LiYbAg2Sb2 (space group P-3m1) / v2-sregTM / DOS within ~0.2 eV of EF: 0.102 states/eV per atom
tetragonal Ag5CoAl4 (space group P4/mmm, tetragonal) / r2SCAN / DOS within ~0.2 eV of EF: 0.427 states/eV per atom / electron spin polarization in an energy window around EF: -23.83 % / max. atomic spin moment ms: 1.819 Bohr magnetons
monoclinic V7Mo2 (space group C2/m, monoclinic), at 6 GPa / PBEsol / DOS within ~0.2 eV of EF: 1.287 states/eV per atom
rhombohedral Lu2C (space group R-3m, rhombohedral) / PBEsol+SOC / DOS within ~0.2 eV of EF: 0.775 states/eV per atom